Crystal  Case  Theory  Remark  Vacuum level offset ΔE_vac (positive polar face minus negative polar face) [eV]
a free-standing (101) film of 8 cation layers cut from polar orthorhombic (Pca21) ZrO2  polar axis c, with 1 × (O added as a peroxide) on each face per 37 Å² cell  LDA on r²SCAN+rVV10 geometries  not checked against measurements; it may have no barrier to the lower form; only metastable  -2.66
polar o-phase (Pca21) HfO2 (111) film with 5 layers of metal ions and vacuum on both sides  polar axis c, with 1 × (O replaced by N on the positive face and H⁺ added on the negative face) per 45 Å² cell  LDA on r²SCAN+rVV10 geometries  not checked against measurements; sensitive to the arrangement of H  0.47
polar o-phase (Pca21) Hf0.5Zr0.5O2 (101) film with 16 layers of metal ions and vacuum on both sides  polar axis c, Hf and Zr in alternate planes, bare  r²SCAN on r²SCAN+rVV10 geometries  not checked against measurements; it may have no barrier to the lower form; only metastable  -4.01